Computed values

Task: estimate the HSE06 hybrid DFT result for Ti5Co (No. 123).
Answer: formation energy per atom -0.11 eV/atom